Simulation summary

crystal; case; functional; remark; initial-state O 1s binding-energy shift from the perfect crystal (one atom 1.6 Å from the defect's centre) [eV]; initial-state O 1s binding-energy shift from the perfect crystal (one atom 1.7 Å from the defect's centre) [eV]; initial-state O 1s binding-energy shift from the perfect crystal (one atom 2.4 Å from the defect's centre) [eV]; initial-state O 1s binding-energy shift from the perfect crystal (one atom 2.6 Å from the defect's centre) [eV]; initial-state O 1s binding-energy shift from the perfect crystal (one atom 2.8 Å from the defect's centre) [eV]; initial-state O 1s binding-energy shift from the perfect crystal (one atom 3.1 Å from the defect's centre) [eV]
monoclinic HfO2; Sr–Cu defect pair (Sr_{Hf}–Cu_{i}), charge -1; DFT-r2SCAN; such values missed their lab check; -0.34; -0.10; -0.74; -0.60; 0.18; -0.62